Computed values

DFT (r2SCAN) gives the neutral titanium vacancy (V<sub>Ti</sub>) in tetragonal TiNb<sub>2</sub>Ga<sub>4</sub> (No. 139) (28 atoms per supercell, pure elements as reference) a ΔE<sub>f</sub> of 2.32 eV.

optB88-vdW predicts that the neutral scandium vacancy (V<sub>Sc</sub>) in tetragonal ScPt<sub>5</sub>P (No. 123) (28 atoms per supercell, pure elements as reference) (remark: doubtful: it includes the strain energy of another functional's geometry) has a ΔE<sub>f</sub> of 4.99 eV.

PET-OMat-S+D3(BJ) (machine-learned potential) predicts that a neutral native hafnium interstitial (Hf<sub>i</sub>) in monoclinic HfZrS<sub>3</sub>Te (No. 10) (24 atoms per supercell, pure elements as reference) has a ΔE<sub>f</sub> of -1.96 eV.

PET-MAD-S 1.6 (machine-learned potential) predicts that the neutral lanthanum vacancy (V<sub>La</sub>) (next to 10 Mg and 3 Pt) in orthorhombic Mg<sub>4</sub>La<sub>2</sub>PtCu (No. 38) (32 atoms per supercell, pure elements as reference) has a ΔE<sub>f</sub> of 2.65 eV.

hybrid DFT (HSE06) gives the neutral selenium vacancy (V<sub>Se</sub>) (site 3 of 3) in monoclinic PdNb<sub>2</sub>Se<sub>6</sub> (No. 12) (27 atoms per supercell, pure elements as reference) (remark: doubtful: it includes the strain energy of another functional's geometry) a ΔE<sub>f</sub> of 1.69 eV.

hybrid DFT (HSE06) predicts that the neutral yttrium vacancy (V<sub>Y</sub>) in tetragonal Y<sub>2</sub>NiAl<sub>4</sub>Si<sub>2</sub> (No. 139) (36 atoms per supercell, pure elements as reference) (remark: doubtful: it includes the strain energy of another functional's geometry) has a ΔE<sub>f</sub> of 3.10 eV.

DFT-PBEsol gives a neutral silver antisite on the gold site (Ag<sub>Au</sub>) (site 2 of 2) in orthorhombic Au<sub>2</sub>Ag (No. 62) (24-atom host supercell, Au-rich regime) a ΔE<sub>f</sub> of 0.11 eV.

r2SCAN+D3(BJ)+SOC predicts that neutral interstitial krypton (Kr<sub>i</sub>) in monoclinic La<sub>2</sub>Pd<sub>6</sub>BSn (No. 12) (30 atoms per supercell, pure elements as reference) (remark: doubtful: it includes the strain energy of another functional's geometry) has a ΔE<sub>f</sub> of 3.77 eV.

DFT-PBEsol predicts that the neutral oxygen vacancy (V<sub>O</sub>) (next to 2 Ga and 1 Sb) in orthorhombic MnGa<sub>2</sub>SbO<sub>8</sub> (No. 65) (24 atoms per supercell, pure elements as reference) has a ΔE<sub>f</sub> of 1.22 eV.

BEEF-vdW predicts that a neutral sodium-on-potassium antisite defect (next to 4 As, 3 K, 3 Na and 1 Rb) in ordered Rb0.5K1.5NaAs (#156) (32-atom cell, from the pure elements) (remark: doubtful: it includes the strain energy of another functional's geometry) has a ΔE<sub>f</sub> of 0.00 eV.

r2SCAN+SOC gives the neutral antimony vacancy (V<sub>Sb</sub>) in rhombohedral Y<sub>8</sub>SnSb<sub>3</sub>Te<sub>4</sub> (No. 166) (32 atoms per supercell, pure elements as reference) (remark: doubtful: it includes the strain energy of another functional's geometry) a ΔE<sub>f</sub> of 4.01 eV.

DFT (LDA) gives a neutral N interstitial in YRh5SnP2 (P4/mmm) (36-atom cell, from the pure elements) (remark: doubtful: it includes the strain energy of another functional's geometry) a ΔE<sub>f</sub> of -0.41 eV.

DFT-PBEsol gives the neutral carbon vacancy (V<sub>C</sub>) (site 3 of 3) in orthorhombic Ta<sub>5</sub>Ti<sub>3</sub>C<sub>8</sub> (No. 21) (32 atoms per supercell, pure elements as reference) a ΔE<sub>f</sub> of 0.67 eV.

vdW-DF-cx gives a neutral Rh vacancy in RuRh3 (Pm-3m) (32-atom cell, Rh-rich) (remark: doubtful: it includes the strain energy of another functional's geometry) a ΔE<sub>f</sub> of 2.55 eV.

MACE-MPA-0 (machine-learned potential) predicts that a neutral P-on-Ga antisite (next to 3 As and 1 P) in InGa5P3As3 (Pmm2) (24-atom cell, from the pure elements) has a ΔE<sub>f</sub> of 1.91 eV.

r2SCAN+SOC gives a neutral Si vacancy (next to 4 Ge, 1 Mo, 1 Si and 4 W) in WMoGeSi3 (P4/mmm) (48-atom cell, from the pure elements) (remark: doubtful: it includes the strain energy of another functional's geometry) a ΔE<sub>f</sub> of 1.87 eV.

hybrid DFT (HSE06) predicts that the neutral germanium vacancy (V<sub>Ge</sub>) in monoclinic Sc<sub>4</sub>GeS<sub>2</sub> (No. 11) (28 atoms per supercell, pure elements as reference) (remark: doubtful: it includes the strain energy of another functional's geometry) has a ΔE<sub>f</sub> of 2.90 eV.

BEEF-vdW gives a neutral Ni-on-Ag antisite in Ni7Ag2 (P-31m) (27-atom cell, Ni-rich) a ΔE<sub>f</sub> of 0.38 eV.

r2SCAN+rVV10 predicts that the neutral sulfur vacancy (V<sub>S</sub>) (site 2 of 4) in trigonal Cd<sub>3</sub>Zn<sub>3</sub>S<sub>4</sub>Te<sub>2</sub> (No. 156) (36 atoms per supercell, pure elements as reference) has a ΔE<sub>f</sub> of 3.41 eV.

DFT-PBEsol gives the neutral carbon vacancy (V<sub>C</sub>) (site 3 of 4) in rhombohedral Hf<sub>6</sub>NbC<sub>7</sub> (No. 166) (42 atoms per supercell, pure elements as reference) a ΔE<sub>f</sub> of 1.14 eV.

SOGGA11 predicts that neutral interstitial neon (Ne<sub>i</sub>) in tetragonal Cs<sub>2</sub>V<sub>5</sub>O<sub>13</sub> (No. 107) (40 atoms per supercell, pure elements as reference) (remark: doubtful: it includes the strain energy of another functional's geometry) has a ΔE<sub>f</sub> of 0.18 eV.

DFT-PBEsol gives a neutral native thallium interstitial (Tl<sub>i</sub>) in trigonal YTlGeBr<sub>6</sub> (No. 149) (27 atoms per supercell, pure elements as reference) a ΔE<sub>f</sub> of 1.48 eV.

DFT-PBEsol gives the neutral molybdenum vacancy (V<sub>Mo</sub>) in tetragonal MoRu<sub>4</sub>Al<sub>3</sub> (No. 139) (32 atoms per supercell, pure elements as reference) (remark: doubtful) a ΔE<sub>f</sub> of 3.90 eV.

r2SCAN-L gives the neutral gallium vacancy (V<sub>Ga</sub>) (10-fold site) in triclinic SrAg<sub>3</sub>Ga<sub>9</sub> (No. 2) (26 atoms per supercell, pure elements as reference) (remark: doubtful: it includes the strain energy of another functional's geometry) a ΔE<sub>f</sub> of -0.58 eV.

hybrid DFT (HSE06) gives the neutral oxygen vacancy (V<sub>O</sub>) (site 4 of 5) in tetragonal Sr<sub>2</sub>LaMn<sub>2</sub>O<sub>7</sub> (No. 107) (48 atoms per supercell, pure elements as reference) (remark: doubtful: it includes the strain energy of another functional's geometry) a ΔE<sub>f</sub> of 2.39 eV.

DFT-PBEsol gives a neutral N vacancy (site 4 of 5) in Hf2Nb4CN5 (P3m1) (48-atom cell, from the pure elements) a ΔE<sub>f</sub> of 3.03 eV.

hybrid DFT (HSE06) gives a neutral strontium antisite on the calcium site (Sr<sub>Ca</sub>) in tetragonal Sr<sub>2</sub>CaCu<sub>2</sub> (No. 127) (30 atoms per supercell, pure elements as reference) (remark: doubtful: it includes the strain energy of another functional's geometry) a ΔE<sub>f</sub> of 0.18 eV.

hybrid DFT (HSE06) gives a neutral Se vacancy (site 2 of 3) in Cd5HgSe3Te3 (P3m1) (36-atom cell, from the pure elements) a ΔE<sub>f</sub> of 3.27 eV.

BLYP gives a neutral Bi vacancy (next to 3 I, 2 S and 1 Te) in a sheet of Bi2STeI2 (36-atom cell, from the pure elements) (remark: doubtful: it includes the strain energy of another functional's geometry) a ΔE<sub>f</sub> of 1.96 eV.

r2SCAN+D3(BJ) gives neutral interstitial hydrogen (H<sub>i</sub>) in trigonal Hf<sub>3</sub>S<sub>4</sub>Te<sub>2</sub> (No. 164) (36 atoms per supercell, pure elements as reference) a ΔE<sub>f</sub> of 1.01 eV.

hybrid DFT (HSE06) gives a neutral Hg-on-Mg antisite in MgHg2STe2 (Cm) (36-atom cell, from the pure elements) a ΔE<sub>f</sub> of 1.79 eV.

DFT (r2SCAN) gives a neutral Ge-on-Sn antisite (site 2 of 3) in Sn3Ge2Si3 (Pmm2) (32-atom cell, from the pure elements) a ΔE<sub>f</sub> of -0.17 eV.